Task: estimate the r²SCAN result for a Mg_Sn center in Ru4Zn2SnGe (space group P4/mmm, No. 123) (substituted fraction x = 1/4).
Answer: density of states within about 0.4 eV of the Fermi level 0.929 states/eV per atom

Task: estimate the GAM result for a (001) slab of Y2OS2 (space group P21/c, No. 14) (6.7 Å thick film).
Answer: electron affinity 3.35 eV

Task: estimate the HSEsol+SOC result for AuSbTe (space group C2/m, No. 12).
Answer: volume 26.5 Å³/atom

Task: estimate the DFT-LDA result for Mn2Ni3Ge (space group R-3m, No. 166).
Answer: density of states within about 0.4 eV of the Fermi level 0.648 states/eV per atom, spin polarisation near the Fermi level -23.83 % and largest spin moment on one atom 3.908 μB

Q: What does GGA-PBEsol give for Ir4CuGa3 (space group Fmmm, No. 69)?
A: The density of states within about 0.4 eV of the Fermi level is 0.382 states/eV per atom.

Task: estimate the HSE result for a (001) slab of AuSn2 (space group C2/c, No. 15) (6.4 Å thick film) (remark: doubtful).
Answer: density of states within about 0.2 eV of the Fermi level 0.490 states/eV per atom

Task: estimate the r²SCAN result for an I_Br center (2-fold site) in Rb2NaScBr6 (space group I4/m, No. 87) (substituted fraction x = 1/30).
Answer: substitution energy 0.68 eV

Q: What does SCAN+rVV10 give for In2Ga6AsSe7 (space group P1) (middle pair) (remark: doubtful: it includes the strain energy of another functional's geometry)?
A: The interaction energy of the pair (negative for attraction) is -0.089 eV.

Q: What does optB88-vdW give for an In_Al center in Co2AlSi2 (space group P-3m1, No. 164) (substituted fraction x = 1/9) (remark: doubtful: it includes the strain energy of another functional's geometry)?
A: The substitution energy is 2.26 eV.

Q: What does r2SCAN+rVV10 give for Co substituting for Pd (site 2 of 2) in HfFePd6 (space group P63/mmc) (1 in 24)?
A: The density of states within about 0.4 eV of the Fermi level is 0.457 states/eV per atom, the spin polarisation near the Fermi level is -31.11 %, the net spin moment of the cell is 18.8 μB and the largest spin moment on one atom is 3.670 μB.

Q: What does r²SCAN give for the (100) surface of LaZn4 (space group Cmcm) (12.5 Å film)?
A: The surface energy is 1.11 J/m2.

Task: estimate the HSE result for Sc3CuO6 (space group P-1).
Answer: volume 10.8 Å³/atom

Q: What does r²SCAN give for an As_Ta center in TaPd (space group P4/nmm, No. 129) (substituted fraction x = 1/16)?
A: The density of states within about 0.4 eV of the Fermi level is 0.491 states/eV per atom.

Q: What does GGA-PBEsol give for a (001) slab of Mn4CuS8 (space group F-43m, No. 216) (13.8 Å thick film) (remark: not the ground state; doubtful)?
A: The net magnetic moment is 0.16 μB/atom.

Task: estimate the GGA-PBEsol result for Cd3Zn2S2Te3 (space group R3m, No. 160).
Answer: shear modulus (Hill average) 16.80 GPa, Young's modulus (Hill average) 45.28 GPa, elastic constant C11 72.29 GPa, elastic constant C12 36.81 GPa, elastic constant C13 34.22 GPa and elastic constant C33 91.23 GPa

Task: estimate the MACE-MPA-0+D3(BJ) (machine-learned potential) result for CsRbK4O2Cl2 (space group P4/m, No. 83).
Answer: elastic Debye temperature 229.4 K

Q: What does vdW-DF3-opt2 give for GaAl5PAs5 (space group Pmm2)?
A: The computed widest gap near the Fermi level is 1.373 eV and the computed gap between filled and empty levels is 1.373 eV.

Task: estimate the GGA-PBEsol result for a neutral La interstitial in La2Pd4Zn3In (space group P-4m2) (30-atom cell, from the pure elements) (remark: doubtful: the cell's symmetry or starting geometry may have kept it from a lower structure).
Answer: formation energy 2.59 eV

Q: What does MACE-MPA-0 (machine-learned potential) give for Co3Cu2NiAl6 (space group Pm, No. 6)?
A: The volume is 12.1 Å³/atom.

Experiment gives ScAl3C3 (P63/mmc) a = 3.355, c = 16.776 Å.
Task: estimate the r²SCAN result for ScAl3C3 (space group P63/mmc, No. 194).
Answer: lattice constant a 3.346 Å and lattice constant c 16.72 Å

Task: estimate the HSE result for a (100) slab of Cs2RuO2Cl4 (space group I4/mmm, No. 139) (10.9 Å thick film).
Answer: surface energy 0.09 J/m2

Q: What does HSE give for an Ir_Pt center in SrPt2GaAl (space group I-4m2, No. 119) (substituted fraction x = 1/10)?
A: The density of states within about 0.4 eV of the Fermi level is 0.384 states/eV per atom.

Q: What does HSE give for a (100) slab of Fr4RbBr5 (space group Immm, No. 71) (10.2 Å thick film)?
A: The mean distance to the nearest neighbour is 3.527 Å, the distance between the film's outermost nuclei is 7.742 Å and the shortest distance between two atoms is 3.334 Å.

Q: What does GGA-PBEsol give for a Li_Cu center in Ag5Cu (space group Amm2, No. 38) (substituted fraction x = 1/6)?
A: The density of states within about 0.4 eV of the Fermi level is 0.281 states/eV per atom.